Relaxed structures from a DFT study of the gas-phase abstraction Sc(Me-amd)Cp2 + OH → Sc(CH3NC(CH3)NCH2)Cp2 + H2O; Me-amd: N,N'-dimethylacetamidinate

They can include metastable forms and fragments. Learned potentials proposed many of the starting structures.

The reactants' complex (14 C, 20 H, 2 N, 1 O and 1 Sc atoms, doublet), relaxed in ωB97X-D3(BJ):
38
pbc="F F F"
Sc -0.367 -0.492 0.588
C 0.103 0.563 -2.71
H -0.105 1.626 -2.938
H -0.175 -0.027 -3.603
H 1.19 0.468 -2.586
N -0.555 0.106 -1.51
C -1.885 0.146 -1.411
C -2.752 0.625 -2.55
H -2.53 1.681 -2.769
H -3.821 0.53 -2.327
H -2.528 0.05 -3.461
N -2.353 -0.241 -0.238
C -3.755 -0.235 0.101
H -3.867 -0.564 1.145
H -4.214 0.768 0.023
H -4.348 -0.93 -0.522
C 3.296 -0.197 -0.856
H 3.327 0.395 -1.774
C 2.377 -1.246 -0.566
H 1.602 -1.634 -1.228
C 2.714 -1.744 0.684
H 2.203 -2.558 1.198
C 3.864 -0.974 1.202
H 4.338 -1.135 2.172
C 4.208 -0.043 0.263
H 5.013 0.69 0.327
C -1.159 1.326 2.085
H -2.21 1.611 2.043
C -0.115 1.88 1.304
H -0.223 2.665 0.555
C 1.088 1.214 1.647
H 2.072 1.395 1.215
C 0.787 0.247 2.638
H 1.496 -0.439 3.1
C -0.603 0.315 2.908
H -1.15 -0.314 3.613
O -0.319 -2.366 0.909
H -0.644 -3.16 1.329
